Calculated properties

r2SCAN meta-GGA predicts that Ir2Co5WB2 (C2/m) has a formation energy of -0.11 eV/atom.